First-principles data

Formula & Method & Result \\
\hline
As substituting for Ge in plane 2 (site 2, 4 Ge neighbors) at the a-Ti$_{0.50}$Ge$_{0.50}$/Ge interface, sample 1 & r2SCAN (VASP, relaxed) & segregation energy E$_{seg}$ from the bulk -0.49 eV; electron Schottky barrier shift Δφ$_{Bn}$ -0.249 eV; dopant-induced volume change ΔV 0.842 Å3 \\
Sb-doped a-Ti$_{0.50}$(Si,Ge)0.50/Si$_{0.5}$Ge$_{0.5}$ contact (sample 15, dopant on Ge site 3 in plane 2, next to 4 Si) & r2SCAN (VASP, relaxed, spin orbit: False) & segregation energy E$_{seg}$ from the bulk -0.844 eV; electron Schottky barrier shift Δφ$_{Bn}$ -0.446 eV; dopant-induced volume change ΔV 4.79 Å3 \\
O adsorbed on monolayer Ni on Co(0001) & HSE06 (VASP) & adsorption energy of atomic oxygen at 1/4 monolayer coverage -2.36 eV; differential O chemisorption energy (1/2 → 1 ML) 0.956 eV; change in surface work function upon adsorption of 1/4 ML 1.5 eV \\
oxygen on Co(0001) & BEEF-vdW (Quantum ESPRESSO) & adsorption energy of atomic oxygen at 1/4 monolayer coverage -2.62 eV; E$_{ads}$(O) from 1/4 to 1/2 ML -1.65 eV; differential O chemisorption energy (1/2 → 1 ML) -0.893 eV; change in surface work function upon adsorption of 1/4 ML 0.68 eV; wavenumber of the perpendicular mode of adsorbed O at 1/4 ML 497 cm^-1 \\
S substituting for Si in plane 1 (site 1, 4 Si neighbors) at the a-Ti$_{0.33}$Si$_{0.67}$/Si interface, sample 4 & r2SCAN (VASP, relaxed) & segregation energy E$_{seg}$ from the bulk -2.18 eV; electron Schottky barrier shift Δφ$_{Bn}$ -0.427 eV; dopant-induced volume change ΔV -7.06 Å3 \\
a Σ5(210) grain boundary in Cu with O in hole 1, in a 2-fold cell & LDA (SIESTA, unrelaxed, minimal basis) & specific resistance AR 0.5619 fΩ m² \\
insertion of Al(SH) into the H$_{3}$Si–SiH$_{3}$ bond & OrbMol (a learned potential, on PBE0 structures) & E(TS) − E(separated reactants) for insertion 120.98 kJ/mol; singlet–triplet splitting of the attacking species 131.48 kJ/mol \\
Σ3(112) Rh grain boundary co-doped with S and Cl at interstitial positions 1 and 3 respectively & r2SCAN (VASP, on a learned potential's structure, coarse mesh) & E$_{seg}$ per defect -1.29 eV; grain-boundary energy γ$_{GB}$ -1.40 J m-2 \\
selenium incorporated in the film on the Si site surrounded by 4 Ti and 3 Si atoms (site 1) in wide sample 1 of silicon contacted with amorphous Ti$_{0.50}$Si$_{0.50}$ & a tunnelling model on HSE06 + SOC & log10(contact resistivity in ohm-cm²) -9.30 \\
O hopping along Si²⁺-Si³⁺-NH(for O) at a Si(001)/SiO2 interface, model B (entry 16: Si-Si 2.32 Å, Si-O-Si 138°) at +2.0% strain with charge +1 & PET-MAD (a learned potential) & form. energy (ref. atom in c-Si and same-charge host) -2.11 eV; hop reaction energy (E$_{FS}$ − E$_{IS}$) 4.98 eV \\
Ir Σ3(111) grain boundary with P substituted at the loose site & LDA (CP2K, on a learned potential's structure) & specific resistance AR 1.222 fΩ m² \\
Pb hopping along Ge(for Si¹⁺)-Si¹⁺-O at a Si(110)/SiO2 interface, model D (entry 51: Si-Si 2.46 Å, Si-O-Si 149°) at +3.0% strain & HSE06 hybrid DFT & hop reaction energy (E$_{FS}$ − E$_{IS}$) 0.034 eV; E$_{m}$ 0.459 eV \\
(10-11) grain boundary in Ru with S substituted at the small-volume site (2× supercell) & PET-MAD (a learned potential) & E$_{seg}$ per defect -0.556 eV; grain-boundary energy γ$_{GB}$ 0.0608 J m-2; excess volume 0.490 Å \\
S_Ge at the a-Ti$_{0.50}$(Si,Ge)0.50/Si$_{0.5}$Ge$_{0.5}$ contact (plane 3, site 8, 2 Ge + 2 Si neighbours, wide sample 7) & r2SCAN (VASP, relaxed) & segregation energy E$_{seg}$ from the bulk -1.06 eV; electron Schottky barrier shift Δφ$_{Bn}$ -0.254 eV; dopant-induced volume change ΔV 1.98 Å3 \\
O$_{ads}$ on Zr(0001) (O$_{2}$ dose 3 L, dosing temperature 300 K) & PET-MAD (a learned potential) & adsorption energy of the last O atoms added -6.76 eV; average oxygen chemisorption energy -6.92 eV \\
O-covered Nb(110) under a strain of +1.5% & r2SCAN (our DFT code) & adsorption energy of atomic oxygen at 1/4 monolayer coverage -5.27 eV; E$_{ads}$(O) from 1/4 to 1/2 ML -4.96 eV; differential O chemisorption energy (1/2 → 1 ML) -4.11 eV; wavenumber of the perpendicular mode of adsorbed O at 1/4 ML 480 cm^-1 \\
B_Ge in the film at the a-Ti$_{0.50}$Ge$_{0.50}$/Ge interface (sample 1, site 5, neighbors: 5 Ti, 1 Ge) & PET-MAD (a learned potential, unrelaxed) & segregation energy E$_{seg}$ from the bulk 0.412 eV \\
As-doped a-Ti$_{0.33}$(Si,Ge)0.67/Si$_{0.5}$Ge$_{0.5}$ contact (sample 2, dopant on Ge site 5 of the film, next to 5 Ti, 1 Ge and 1 Si) & HSE06 + SOC & segregation energy E$_{seg}$ from the bulk -1.18 eV; electron Schottky barrier shift Δφ$_{Bn}$ -0.0177 eV \\
a Σ5(210) grain boundary in Cu with S in hole 3 & PET-MAD (a learned potential) & E$_{seg}$ per defect -1.03 eV; excess volume 1.27 Å \\
Si jump along the N–O–Si(IV) linkage at the -0.1%-strained Si(110)–SiO$_{2}$ interface (N on the Si(III) site, model A, crossing no. 1, Si–O–Si angle of 125°) & PET-MAD (a learned potential) & hop reaction energy (E$_{FS}$ − E$_{IS}$) 3.89 eV; E$_{m}$ 4.00 eV \\
As substituting for Si in plane 1 (site 1, 4 Si neighbors) at the a-Y$_{0.33}$Si$_{0.67}$/Si interface, sample 4 & a tunnelling model on HSE06 + SOC & log10(contact resistivity in ohm-cm²) -8.99 \\
Si⁰–Si²⁺–O pathway for silicon migration (entry 19, Si–Si distance of 2.35 Å and Si–O–Si angle of 139°) in model A of the interface between (001) silicon and SiO$_{2}$ & PET-MAD (a learned potential) & E$_{form}$ vs. the atom in crystalline Si 3.77 eV; hop reaction energy (E$_{FS}$ − E$_{IS}$) -0.582 eV \\
In in a void of the film (site 2, with 2 Ti and 7 Si as neighbours) at a contact of amorphous Ti0.50Si0.50 on Si, sample 25 & a tunnelling model on r2SCAN (VASP, relaxed, spin orbit: False) & log10(contact resistivity in ohm-cm²) -8.76 \\
Ir/Pt/Pd(111) surface (one Ir layer) with adsorbed oxygen & the mean of r2SCAN and BEEF-vdW & adsorption energy of atomic oxygen at 1/4 monolayer coverage -2.16 eV; wavenumber of the perpendicular mode of adsorbed O at 1/4 ML 456 cm^-1; ΔE for exchanging the top two layers in the presence of oxygen 0.25 eV/atom \\
oxygen on a monolayer of Zn on Os(0001) & PET-MAD (a learned potential) & adsorption energy of atomic oxygen at 1/4 monolayer coverage -3.19 eV; E$_{ads}$(O) from 1/4 to 1/2 ML -2.92 eV; differential O chemisorption energy (1/2 → 1 ML) -0.643 eV; wavenumber of the perpendicular mode of adsorbed O at 1/4 ML 385 cm^-1 \\
a (11-23) grain boundary in Ru & PET-MAD (a learned potential) & grain-boundary energy γ$_{GB}$ 1.62 J m-2; excess volume 0.303 Å \\
Al hopping along Si⁰-Si³⁺-O at a Si(110)/SiO2 interface, model E (entry 2: Si-Si 2.30 Å, Si-O-Si 121°) with charge +1 & PET-MAD (a learned potential) & form. energy (ref. atom in c-Si and same-charge host) 0.683 eV; E$_{m}$ 1.65 eV \\
oxygen chemisorbed on a one-atom-thick ruthenium overlayer on the (111) face of iridium at -4.5 percent strain & r2SCAN (VASP, free layers: 2, k points: 12, layers: 4, spin orbit: False) & adsorption energy of atomic oxygen at 1/4 monolayer coverage -2.79 eV; E$_{ads}$(O) from 1/4 to 1/2 ML -2.43 eV; change in surface work function upon adsorption of 1/4 ML 0.40 eV; wavenumber of the perpendicular mode of adsorbed O at 1/4 ML 561 cm^-1 \\
Σ9(114) molybdenum bicrystal with sulfur impurities occupying the boundary's interstitial positions 1 and 2 as well as its compressed substitutional position & PET-MAD (a learned potential) & E$_{seg}$ per defect -1.94 eV; excess volume 2.49 Å \\
P-doped a-Ti$_{0.33}$(Si,Ge)0.67/Si$_{0.5}$Ge$_{0.5}$ contact sample 4 (dopant on Si site 1, plane 5, coordination: 1 Ge + 3 Si) & PET-MAD (a learned potential, unrelaxed) & segregation energy E$_{seg}$ from the bulk 0.0409 eV \\
B substituting for Si in plane 3 (site 1, 4 Si neighbors) at the a-Ti$_{0.50}$Si$_{0.50}$/Si interface, sample 25 & r2SCAN (our DFT code, unrelaxed) & segregation energy E$_{seg}$ from the bulk -0.629 eV; electron Schottky barrier shift Δφ$_{Bn}$ 0.642 eV \\
O-doped Ru (10-13) GB (interstitial positions 1 and 2 plus the small-volume substitutional position) & PET-MAD (a learned potential) & E$_{seg}$ per defect -1.06 eV; grain-boundary energy γ$_{GB}$ -1.66 J m-2; excess volume 1.21 Å \\